Y4SnTe4 in C2/m by DFT-LDA → density of electronic states g(E) within roughly 0.2 eV on either side of the Fermi level 0.135 states/eV per atom
Fe2IrRh3Pt3 in Cm by HSE (remark: not the ground state) → density of electronic states g(E) within roughly 0.2 eV on either side of the Fermi level 0.586 states/eV per atom, DOS spin polarization near EF -11.14 %, highest spin moment of any atom 3.652 μ_B
ScInSe2 in R-3m by HSE → electron effective mass 0.80 m_e
InAl2As3 in Cm, Cm order by HSE → atomic volume 25 Å^3/atom
Ga2AlAs2Bi in P3m1 by WC → formation energy from the elements -0.2 eV per atom
BaSrZn2Si2 in P-6m2 by PET-OMAD-S (machine-learned potential) → isotropic shear modulus μ (Hill approximation) 35.37 GPa, E_VRH 85.40 GPa, elastic constant C11 113.4 GPa, elastic constant C12 27.27 GPa, elastic constant C13 20.53 GPa, elastic constant C33 81.10 GPa
NiO2 (nickel(IV) oxide) in Fm-3m by DFT-LDA → formation energy from the elements -0.6 eV per atom
Ti2V3Fe in R-3m by HSEsol → elastic constant C33 342.9 GPa, elastic constant C44 90.93 GPa, ν (Hill average) 0.324, longitudinal acoustic velocity (polycrystalline average) 7.111 km/s, speed of sound (shear waves, polycrystal) 3.628 km/s, elastic-constant Debye temperature TD 508.5 K
Lu2O2Cl5 in Cmmm, on the lattice of U2O2Cl5 by r²SCAN → density of electronic states g(E) within roughly 0.2 eV on either side of the Fermi level 1.891 states/eV per atom
R-Nb2O5 in C2/m, +2% biaxial strain in the (010) plane, other dimensions held by HSE → mean nearest-neighbour distance 1.845 Å, distance from oxygen to the closest atom in its first coordination shell 1.753 Å, maximum first-shell bond length around oxygen 2.234 Å
KHgCl3 in Pm-3m by GGA-PBEsol → formation energy from the elements -1.2 eV per atom [experimental value: KHgCl3 (phase not stated): formation enthalpy -671.1 kJ/mol, or -1.391 eV/atom]
HfSSe in C2/m by B1WC → computed smallest valence-to-conduction band gap at the same k-point 1.567 eV
Sr2PtCoSi2 in P-4m2 by HSE → atomic volume 23 Å^3/atom
HfCuGa2 in Cmcm by r2SCAN+D3(BJ) → atomic volume 15 Å^3/atom
PbSiTeO6 in P-6c2 by DSH → computed smallest valence-to-conduction band gap at the same k-point 5.150 eV
LaTiAl2O6 in P-3m1 by MACE-MPA-0 (machine-learned potential) (remark: without LO-TO splitting) → highest optical phonon frequency at Γ 661 cm-1